DFT results

- CHC on Mo(111), A = 1.2 nm²: r2SCAN+rVV10//rev-vdW-DF2 (remark: lies above a mixture of thinner and denser layers in rev-vdW-DF2) mean formation energy per adsorbate at 11.6 per nm², against CH4(g) and H2(g) 2.96 eV
- O adlayer on the Ru(10-15) surface, A = 1.35 nm²: r2SCAN+rVV10//rev-vdW-DF2 (remark: the surface itself rearranges) mean formation energy per adsorbate at 21.4 per nm², against O2(g) -1.83 eV
- BH on Ir(211), A = 1.09 nm²: optB88-vdW//rev-vdW-DF2 mean formation energy per adsorbate at 20.1 per nm², against BH3(g) and H2(g) -1.54 eV, mean formation energy per adsorbate at 21.0 per nm², against BH3(g) and H2(g) -1.47 eV, mean formation energy per adsorbate at 21.9 per nm², against BH3(g) and H2(g) -1.42 eV, mean formation energy per adsorbate at 23.8 per nm², against BH3(g) and H2(g) -1.29 eV
- F(ads) layer on Si/Ti-terminated TiSi2(131) (C54 structure with a < b < c), A = 1.11 nm²: r2SCAN+rVV10//rev-vdW-DF2 (remark: not checked against measurements) mean formation energy per adsorbate at 12.7 per nm², against F2(g) -4.09 eV
- an adlayer of atomic B on Ni(111), 0.85 nm² cell: r2SCAN+rVV10//rev-vdW-DF2 (remark: not checked against measurements; the surface itself rearranges; at best metastable in rev-vdW-DF2; may be far too high, as forms that rebuild the surface were set aside; the thin slab's top layer has slid) mean formation energy per adsorbate at 11.8 per nm², against BH3(g) and H2(g) -1.23 eV, mean formation energy per adsorbate at 14.2 per nm², against BH3(g) and H2(g) -1.18 eV
- adlayer of atomic Si on Si-terminated PtSi(011) (axes b < a < c), A = 1.58 nm²: r2SCAN+rVV10//rev-vdW-DF2 (remark: not checked against measurements; at best metastable in rev-vdW-DF2; lies above a mixture of thinner and denser layers in rev-vdW-DF2) mean formation energy per adsorbate at 15.2 per nm², against SiH4(g) and H2(g) -0.02 eV
- adlayer of CoCp on Co/Si-terminated CoSi(100), A = 1.56 nm²: optB88-vdW//rev-vdW-DF2 (remark: not checked against measurements; the program warned about an electronic state) mean energy of formation per adsorbate from Co(s), CH4(g) and H2(g) at 1.3 per nm² 4.29 eV, mean energy of formation per adsorbate from Co(s), CH4(g) and H2(g) at 4.5 per nm² 5.29 eV
- BH on Co(0001), A = 0.85 nm²: RPBE//rev-vdW-DF2 (remark: not checked against measurements) mean formation energy per adsorbate at 1.2 per nm², against BH3(g) and H2(g) -0.86 eV, mean formation energy per adsorbate at 4.7 per nm², against BH3(g) and H2(g) -1.17 eV, mean formation energy per adsorbate at 7.1 per nm², against BH3(g) and H2(g) -1.18 eV, mean formation energy per adsorbate at 11.8 per nm², against BH3(g) and H2(g) -1.06 eV, mean formation energy per adsorbate at 14.1 per nm², against BH3(g) and H2(g) -1.06 eV, mean formation energy per adsorbate at 18.8 per nm², against BH3(g) and H2(g) -0.99 eV